DFT results

Compound	Symmetry	System	Theory	Result
Ti2Pt3 (010) surface	Cmcm, orthorhombic	9.5 Å thick film	rev-vdW-DF2	DOS within ~0.2 eV of EF 0.764 states/eV per atom
Ba2Pt3Zn6 (10-10) surface	P-62m, hexagonal	6.8 Å thick film	r2SCAN+SOC	DOS within ~0.2 eV of EF 0.392 states/eV per atom
Fe4Pd5	I4/mmm	(100) surface, 8.0 Å film	DFT (PBEsol)	DOS within ~0.2 eV of EF 0.983 states/eV per atom; spin polarization around the Fermi energy -63.18 %; largest atomic spin magnetic moment 2.971 Bohr magnetons
Ti2Sn2SSe7	Cm, monoclinic	atomically thin sheet, 2 ML	rVV10	DOS within ~0.2 eV of EF 0.236 states/eV per atom
B1 TaC (001) surface	-	4.4 Å thick film	rev-vdW-DF2	DOS within ~0.2 eV of EF 0.389 states/eV per atom
PtNi2B	Cmcm, orthorhombic	-	r2SCAN+rVV10	DOS within ~0.2 eV of EF 0.532 states/eV per atom
LaMnRuP2	I-4m2	-	PBEsol+SOC	DOS within ~0.2 eV of EF 0.607 states/eV per atom
Sc2HfGa	P4/mmm	(110) surface, 4.5 Å film	DFT (PBEsol)	DOS within ~0.2 eV of EF 0.940 states/eV per atom